First-principles data

Calculations on the recoil ejection of F from the surface of initially bare TiN(100), then modified (N replaced by 3 F: 5.6 per nm²) (F atom 0.02 Å below the topmost atom, with 1 F-Ti bond to the surface, 8.328 eV recoil along the outward surface normal, 0.71 nm² cell, 0 K, single trajectory) with r²SCAN molecular dynamics (remark: the fragment may still share charge with the slab where its flight was stopped) yield a restoring force on the fluorine atom at t = 54.48 fs of 0.44 eV/Å and a restoring force on the fluorine atom at t = 66.41 fs of 0.16 eV/Å.

With r²SCAN molecular dynamics, we obtain for the recoil ejection of F from the surface of bare p(2×2) buckled-dimer (100) surface of silicon modified by adding 5.1 HF per square nanometer (PKA: outermost F with 1 F–Si bond to the surface, E_PKA = 7.753 eV, direction: outward normal, cell: 1.18 nm², temperature: 0 K, one trajectory) a restoring force on the fluorine atom at t = 6.31 fs of 4.12 eV/Å, a restoring force on the fluorine atom at t = 13.71 fs of 3.41 eV/Å, a restoring force on the fluorine atom at t = 22.51 fs of 2.46 eV/Å, a restoring force on the fluorine atom at t = 33.01 fs of 1.50 eV/Å, a restoring force on the fluorine atom at t = 46.51 fs of 0.81 eV/Å and a restoring force on the fluorine atom at t = 61.51 fs of 0.45 eV/Å.